Calculated properties

compound, symmetry, system, functional, remark, result
amorphous InGaZnO4, -, "In atom (neighbours O at 2.10, 2.10, 2.12, 2.15 and 2.18 Å; nearest metal In at 3.19 Å; 4.06 Å from the defect) at interstitial H (charge 0; as H on metal; nearest metals Zn at 2.0 Å, Ga at 2.5 Å, Zn at 2.6 Å, Ga at 2.8 Å and Ga at 3.2 Å)", r²SCAN, a learned potential made the glass; the structure isn't a minimum in HSE06; this form is never the stable one in HSE06, s-projected atomic spin population (PAW sphere) 0.002 electrons; p-orbital spin population in the atom's PAW sphere 0.004 electrons; d spin density integrated over the atom's PAW sphere 0.003 electrons
SiO2 (silicon(IV) oxide), P3121, "α-quartz phase, tensile loading in the [0001] direction, remaining stresses relaxed to zero", RPBE, past the first instability in r2SCAN, true tensile stress σ at ε = 47.5% 48.5 GPa
Si(110) slab with H atoms on the remaining surface sites, -, "band of the antisymmetric Si-H stretch of SiH3 bonded to Ge (one mode per cell) at the reacting site after the step SiH4(g) → SiH3* + H* (at two bonded surface atoms (bare Ge and bare Ge)), A_cell = 1.3 nm²", rev-vdW-DF2, not checked against measurements; the product may have lower forms, IIR per cell (E ⊥ surface) 0.2 km/mol